crystal	system	functional	remark	segregation energy from the sixth atomic layer to the second atomic layer (a fourfold site) (negative if favourable) [eV]	segregation energy from the sixth atomic layer to the second atomic layer (a threefold site) (negative if favourable) [eV]	segregation energy from the sixth atomic layer to the fourth atomic layer (negative if favourable) [eV]
clean cation-polar (A) GaAs(111)-2×2 surface	neutral Bi atom on As's site, periodic surface cell, 1.66 nm²	HSE06-D3(BJ)//r²SCAN+rVV10	r2SCAN+rVV10 missed its lab check	-0.31	-0.62	-0.09